[HISS+SOC] BeZnSn2As4(100) surface in #82, t_film = 8.6 Å: calculated band gap = 1.37 eV
[hybrid DFT (HSE06)] Mg2LaAs2, (10-11) film, about 10 Å thick (on the ordered crystal's own axes), with P for the outermost As: calculated band gap = 0.00 eV
[DFT-PBEsol] CaScPt2Ga2(11-20) surface in #164, t_film = 4.4 Å: calculated band gap = 0.00 eV
[r2SCAN+D3(BJ)] NbS2 in #166, ultrathin sheet, layer count 1: calculated band gap = 0.00 eV; vs lab value: bulk NbS2 (phase not stated): band gap 0 eV (a metal, no gap)